DFT results

Q: What does optB86b-vdW give for Y2RuNi3P4 (space group P-4m2)?
A: The density of states within about 0.4 eV of the Fermi level is 0.454 states/eV per atom.

Q: What does optB86b-vdW give for ScNi7 (space group P-6m2)?
A: The density of states within about 0.4 eV of the Fermi level is 1.382 states/eV per atom, the spin polarisation near the Fermi level is -34.14 % and the largest spin moment on one atom is 0.380 μB.

Task: estimate the HSE06+D3(BJ) result for Al_{Sn} (site 4 of 4) in Sn4S6SeTe (space group P3m1) (site fraction 1/16).
Answer: density of states within about 0.4 eV of the Fermi level 0.103 states/eV per atom

Task: estimate the HSE result for a neutral Bi-on-Pt antisite in PtBiSb (space group P213) (24-atom cell).
Answer: density of states within about 0.4 eV of the Fermi level 0.327 states/eV per atom

Task: estimate the GGA-PBEsol result for neutral V_{Zn} (site 3 of 4) in Mg3Zn8Sn intermetallic (space group P3m1) (36 atoms/cell).
Answer: density of states within about 0.4 eV of the Fermi level 0.321 states/eV per atom

Q: What does GGA-PBEsol give for neutral O_{i} in titanium molybdenum ruthenium nitride Ti3Mo4RuN8 (space group Cm) (32 atoms/cell)?
A: The density of states within about 0.4 eV of the Fermi level is 0.344 states/eV per atom.

Q: What does HSE give for P_{N} in scandium zirconium nitride ScZrN (space group P3m1) (site fraction 1/9)?
A: The density of states within about 0.4 eV of the Fermi level is 0.466 states/eV per atom.

Q: What does r²SCAN give for MnPdNi intermetallic (space group P-6m2)?
A: The density of states within about 0.4 eV of the Fermi level is 0.603 states/eV per atom, the spin polarisation near the Fermi level is -45.52 % and the largest spin moment on one atom is 3.926 μB.

Q: What does r²SCAN+rVV10 give for neutral Ag_{In} in manganese silver indium selenide MnAgIn2Se4 (space group I-42m) (32 atoms/cell)?
A: The density of states within about 0.4 eV of the Fermi level is 0.194 states/eV per atom, the spin polarisation near the Fermi level is -25.41 %, the net spin moment of the cell is 19.3 μB and the largest spin moment on one atom is 4.378 μB.

Q: What does GGA-PBEsol give for Hf_{Nb} in strontium niobium oxide Sr3Nb4O12 (space group Im-3) (site fraction 1/8)?
A: The density of states within about 0.4 eV of the Fermi level is 0.164 states/eV per atom.

Q: What does GGA-PBEsol give for Al_{Zn} in Pd2NiZn intermetallic (space group P4/mmm) (site fraction 1/8)?
A: The density of states within about 0.4 eV of the Fermi level is 0.948 states/eV per atom.

Q: What does LDA give for Ta3Si5C8 (space group Pm)?
A: The density of states within about 0.4 eV of the Fermi level is 0.333 states/eV per atom.

Q: What does vdW-DF-cx give for Tl_{In} (site 1 of 2) in MgRh4In3 intermetallic (space group I4/mmm) (16.7% Tl substitution)?
A: The density of states within about 0.4 eV of the Fermi level is 0.285 states/eV per atom.

Q: What does vdW-DF2 give for La2Au3Zn4Ga intermetallic (space group P-4m2)?
A: The density of states within about 0.4 eV of the Fermi level is 0.642 states/eV per atom.

Q: What does r²SCAN give for neutral V_{Se} (site 3 of 3) in palladium niobium selenide PdNb2Se6 (space group C2/m) (27 atoms/cell)?
A: The density of states within about 0.4 eV of the Fermi level is 0.305 states/eV per atom.

Task: estimate the r²SCAN+D3(BJ) result for Se_{P} (7-fold site) in scandium ruthenium phosphide Sc2Ru12P7 (space group P-6) (site fraction 1/14).
Answer: density of states within about 0.4 eV of the Fermi level 0.440 states/eV per atom

Task: estimate the AM05 result for tantalum monoboride (TaB) (space group P2_1/m).
Answer: density of states within about 0.4 eV of the Fermi level 0.217 states/eV per atom

Q: What does r²SCAN+rVV10 give for TaNi3 intermetallic (space group Pm-3n)?
A: The density of states within about 0.4 eV of the Fermi level is 0.830 states/eV per atom.

Q: What does r²SCAN+rVV10 give for NbWIr3Co3 (space group Amm2)?
A: The density of states within about 0.4 eV of the Fermi level is 0.539 states/eV per atom, the spin polarisation near the Fermi level is -21.82 % and the largest spin moment on one atom is 1.325 μB.

Task: estimate the r²SCAN result for neutral V_{Y} (15-fold site) in yttrium aluminum nitride Y3AlN (space group Cmcm) (30 atoms/cell).
Answer: density of states within about 0.4 eV of the Fermi level 0.627 states/eV per atom

Task: estimate the r²SCAN result for neutral V_{Ca} in CaCoGa6 intermetallic (space group P4/mmm) (32 atoms/cell).
Answer: density of states within about 0.4 eV of the Fermi level 0.442 states/eV per atom

Task: estimate the HISS result for Mn6GeSi (space group Pm-3) (remark: doubtful: the result may owe much to the strain of another method's geometry).
Answer: density of states within about 0.4 eV of the Fermi level 0.337 states/eV per atom, spin polarisation near the Fermi level -57.05 % and largest spin moment on one atom 3.726 μB

Q: What does SOGGA give for a neutral N vacancy (site 1 of 3) in Zr7CN6 (space group C2/m) (42-atom cell)?
A: The density of states within about 0.4 eV of the Fermi level is 0.322 states/eV per atom.

Q: What does HSE give for Ag_{Ni} (site 1 of 2) in PtNi2Cu3Al6 intermetallic (space group P4mm) (site fraction 1/8)?
A: The density of states within about 0.4 eV of the Fermi level is 0.179 states/eV per atom.